DFT results

Q: What does DFT (r2SCAN) give for Li<sub>2</sub>La<sub>5</sub>Y<sub>3</sub>Si<sub>6</sub>O<sub>26</sub> (space group P3, #143)?
A: The magnetic moment is 0.00 μB per atom.

Task: estimate the r2SCAN (on a learned potential's structures, which DFT didn't relax again where its forces were small, with any size correction from that potential's own relaxations) result for brownmillerite-type Al<sub>2</sub>Ca<sub>2</sub>O<sub>5</sub> (remark: here with no correction for the supercell's size).
Answer: migration barrier for interstitial H in all three directions 1.09 eV